DFT results

Crystal	System	Functional	Remark	Result
elementary step CCHCHCHCC* + * → CCHCHCHC* + C* on Rh(211)	-	optB88-vdW//rev-vdW-DF2	not checked against measurements	Δ_rE for separately adsorbed species -0.59 eV
bare Mo(110) surface	reaction Si(nBu)(OH)3 → C4H11O3Si* + H* (by O-H scission; Si(nBu)(OH)3 = butyltrihydroxysilane), 1.12 nm² periodic slab model	rev-vdW-DF2//r²SCAN+rVV10	not checked against measurements	reaction energy from the separated reactants to the adsorbed products, with the surface annealed -3.15 eV
surface reaction RuF5(ads) + Si(CH3)3(ads) → RuF4(ads) + SiF(CH3)3(ads) on Ru(0001)	-	r²SCAN+rVV10//rev-vdW-DF2	this method puts whole depositions too far uphill	Δ_rE for separately adsorbed species -0.48 eV
a-SiO2 with an OH site density of 4.1 sites/nm²	reaction [C2H3O2]* + HfCpCl3 → Cl* + [C2H3O2]Hf(C5H5)Cl2 (HfCpCl3 = trichloro(cyclopentadienyl)hafnium) at a full inhibitor layer of acetic acid (bound by AcOH + OH* → C2H3O2* + H2O; 3.4 per nm²), less one molecule per cell,, 1.45 nm² periodic slab model	HSE06-D3(BJ)//r²SCAN+rVV10	not checked against measurements; one patch of a glass that a learned potential made; the slab has a lower form	reaction energy with the products still adsorbed, referenced to the separated reactants -0.75 eV; overall reaction energy, separated reactants to separated products 0.31 eV
bare C54-TiSi2(001)	reaction HfCl4 → HfCl3* + Cl* at a full inhibitor layer of aniline (bound by aniline → C6H6N* + H*; 4.5 per nm²), 1.57 nm² cell	r²SCAN+rVV10	not checked against measurements; the inhibitors move aside, over an unknown barrier; the slab has a lower form	reaction energy with the products still adsorbed, referenced to the separated reactants 1.28 eV
dissociation of Al(CH3CH(CH2)CH3)2Cl* into Al(CH3CH(CH2)CH3)2* and Cl* on Al/Ni-terminated NiAl(110)	-	r²SCAN+rVV10//rev-vdW-DF2	this method puts whole depositions too far uphill	Δ_rE for separately adsorbed species 0.07 eV
a-HfO2 with an OH site density of 6.7 sites/nm²	reaction MoCl5 → MoCl4* + Cl* at a full inhibitor layer of bis(dimethylamino)dimethylsilane (bound by SiMe2(NMe2)2 + H* → SiC4H12N* + C2H7N; 1.7 per nm²), 1.19 nm² periodic slab model	optB88-vdW//r²SCAN+rVV10	not checked against measurements; a surface atom is drawn up, over an unknown barrier; one patch of a glass that a learned potential made	reaction energy with the products still adsorbed, referenced to the separated reactants -2.08 eV
dimerized Si(100)-(2×1) with one terminal Si-F bond per dimer atom	etch step (*Si)SnF3 + *Si-F → *Si + *Si + SnF4(g) (SnF4 leaving, with a neighbour's F; once the site has reacted with 2 F2; Sn in place of the reacting Si atom), lateral cell size: 1.18 nm²	rev-vdW-DF2//r²SCAN+rVV10	r2SCAN+rVV10 missed its lab check on desorption; may include the relief of strain in an etched pit	reaction energy ΔE with the products at infinite separation 2.76 eV
the reaction AlCl2* → AlCl* + Cl* on W(110)	-	RPBE//rev-vdW-DF2	this method puts whole depositions too far uphill; a pose with a barely broken bond is lower	Δ_rE for separately adsorbed species -0.81 eV
otherwise H-terminated Si0.5Ge0.5(001)-(2×1)	reaction Cl* + H* → HCl(g) (recombinative desorption) at the two atoms of one dimer (Si-Cl and Si-H), 2.46 nm² simulation cell	HSE06-D3(BJ)//r²SCAN+rVV10	not checked against measurements; one random arrangement of the alloy	ΔE_rxn (separated products) 2.96 eV
breakdown of Ti(CH2)Cl3 already adsorbed on N/Ti-terminated TiN(100) into TiCl3* and CH2*	-	optB88-vdW//rev-vdW-DF2	this method puts whole depositions too far uphill	Δ_rE for separately adsorbed species 1.58 eV
bare CoSi2(111) slab with a Si-Co-Si top trilayer	reaction SiMe3(NMe2) → C5H14NSi* + H* (by C-H scission; SiMe3(NMe2) = (dimethylamino)trimethylsilane), 1.10 nm² periodic slab model	RPBE//r²SCAN+rVV10	not checked against measurements	reaction energy with the products still adsorbed, referenced to the separated reactants 0.30 eV
the reaction SiCl3OH* → SiCl3* + OH* on Ru/Si-terminated CsCl-type RuSi(110)	-	r²SCAN+rVV10//rev-vdW-DF2	not checked against measurements	Δ_rE for separately adsorbed species -0.27 eV
bare Cu(111)	reaction [C2H3O2]* + HfI4 → I* + [C2H3O2]HfI3* at a full inhibitor layer of acetic acid (bound by AcOH → C2H3O2* + ½ H2; 6.7 per nm²), less one molecule per cell,, 1.48 nm² cell	rev-vdW-DF2//r²SCAN+rVV10	not checked against measurements	reaction energy with the products still adsorbed, referenced to the separated reactants -2.36 eV
elementary step BH2OC(CF3)(CHC(CF3)(O))* → BH2* + hfac* over Ir(211)	hfac: hexafluoroacetylacetonate	r²SCAN+rVV10//rev-vdW-DF2	not checked against measurements; a bond is so stretched that an adsorbate may be little more than its pieces	Δ_rE for separately adsorbed species -0.36 eV
a-Si3N4 with 4.3 NH2/nm² and 4.3 NH/nm²	reaction EtSH → SEt* + H* (by S-H scission, opening one of the surface's Si-N bonds; EtSH = ethanethiol), 1.16 nm² periodic slab model	ωB97M-V//r²SCAN+rVV10	not checked against measurements; its edge-sharing tetrahedra may be unusually reactive; one patch of a glass that a learned potential made; the slab has a lower form	reaction energy with the products still adsorbed, referenced to the separated reactants -0.48 eV
reaction SiH4* → SiH3* + H* on Si-terminated ZrSi2(021) (axes c < a < b)	-	r²SCAN+rVV10//rev-vdW-DF2	not checked against measurements	Δ_rE for separately adsorbed species -1.55 eV
decomposition of surface-bound C2H6 to 2 surface-bound CH3 fragments on cobalt/silicon-terminated CoSi(100)	-	RPBE//rev-vdW-DF2	not checked against measurements	Δ_rE for separately adsorbed species 0.22 eV
bare Pt(111) surface	reaction HfCp2Me2 → C12H15Hf* + H* (by C-H scission; HfCp2Me2 = bis(cyclopentadienyl)dimethylhafnium), 1.07 nm² periodic slab model	r²SCAN+rVV10	not checked against measurements; its electronic state is in doubt	reaction energy with the products still adsorbed, referenced to the separated reactants -2.71 eV
Al(CH3CH(CH2)CH3)(Cp)_ads → Al(Cp)_ads + CH3CH(CH2)CH3_ads on IrAl(110) (Al/Ir termination, Cp = cyclopentadienyl)	-	RPBE//rev-vdW-DF2	this method puts whole depositions too far uphill	Δ_rE for separately adsorbed species -0.09 eV
the reaction Al(Cp)* → Al* + (Cp)* on Al-terminated θ-CuAl2(001)	-	rev-vdW-DF2	this method puts whole depositions too far uphill	Δ_rE for separately adsorbed species -0.37 eV
the reaction SiH3Cl* → SiH3* + Cl* on Si-terminated IrSi(011) (axes b < a < c)	-	r²SCAN+rVV10//rev-vdW-DF2	not checked against measurements	Δ_rE for separately adsorbed species -1.96 eV
amorphous Al2O3	reaction Al-O + H2O → Al-OH + H-O of one molecule with one Al-O bond, mean over 3 typical bonds	PBE0-D3(BJ) on r²SCAN+rVV10 geometries	the same calculation in r2SCAN+rVV10 missed its lab check on reaction energies; a learned potential made the glass; the search is unsure in glasses with a metal; many such bonds gave no path; at some sites the attacked bond doesn't fully break; at some sites it includes a lasting rearrangement of the glass	net reaction energy E_rxn (reference: molecule in vacuum and empty glass matrix, negative values favorable) 0.56 eV
RhCl(PF3)2* → RhCl(PF3)* + PF3* over the Si-terminated (011) facet of RhSi (MnP-type structure, b < a < c)	-	optB88-vdW//rev-vdW-DF2	this method puts whole depositions too far uphill	Δ_rE for separately adsorbed species 0.16 eV